G0W0 from HSE06 run on Bi4MnFe3O12 (P1) finished: spin splitting of the conduction band edge (HSE06+G0W0) = 0.47 eV, QP energy gap Eg from HSE06-based G0W0 = 3.02 eV, energy separation between spin-up and spin-down valence band maxima from one-shot GW on HSE06 = 0.45 eV